HfZrSnO6 (P3m1, No. 156) by PBEsol -> volume 11 Å³/atom